r2SCAN+rVV10 run on tetragonal YVO4 (100) on a tetragonal CaCrO4 (100) substrate finished: work of separation = 1.24 J/m², shortest distance across = 2.31 Å, interface dipole = 0.451 eV
r2SCAN+rVV10 run on hexagonal Mg (0001) on an orthorhombic PtGe2 (110) substrate finished: work of separation = 1.50 J/m², shortest distance across = 2.63 Å, contact potential = -0.588 eV
r2SCAN+rVV10 run on Cmcm Y3Ge4(001) on P63mc AlN(10-10), fit 2 (remark: this method failed a lab check: work of separation) finished: work of separation = 1.70 J/m²
r2SCAN+rVV10 run on cubic KCl (100) on a tetragonal Ba2ZrS4 (001) substrate finished: work of separation = 0.306 J/m², shortest distance across = 3.02 Å, interface dipole = -0.413 eV
r2SCAN+rVV10 run on trigonal Ti2O (01-11) on a cubic HfN (100) substrate finished: work of separation = 1.89 J/m², shortest distance across = 2.15 Å, contact potential = 1.44 eV
r2SCAN+rVV10 run on cubic SrHg (100) on a cubic TiN (100) substrate finished: work of separation = 0.969 J/m², shortest distance across = 2.48 Å, contact potential = 1.10 eV
r2SCAN+rVV10 run on cubic LiF (100) on a tetragonal Ca4P2O (001) substrate finished: work of separation = 0.433 J/m², shortest distance across = 2.55 Å, interface dipole = -0.897 eV
r2SCAN+rVV10 run on hexagonal CdS (10-10) on a cubic LiF (100) substrate finished: work of separation = 0.242 J/m², shortest distance across = 2.40 Å, interface dipole = 1.13 eV
r2SCAN+rVV10 run on Pnma BeAl2O4(100) on P63mc BeO(10-10) finished: work of separation = 3.17 J/m², shortest distance across = 1.64 Å, interface dipole = -0.0355 eV
r2SCAN+rVV10 run on hexagonal Re (10-11) on an orthorhombic NiSi (001) substrate, lattice match 2 finished: work of separation = 4.85 J/m², shortest distance across = 2.41 Å, contact potential = 0.546 eV
r2SCAN+rVV10 run on cubic BaF2 (111) on a tetragonal TmOI (001) substrate finished: work of separation = 0.241 J/m², shortest distance across = 3.48 Å, interface dipole = 0.0933 eV
r2SCAN+rVV10 run on R-3m CsICl2(11-20) on P21/m Zn3Mo2O9(001) finished: work of separation = 0.341 J/m², shortest distance across = 2.28 Å, interface dipole = -0.818 eV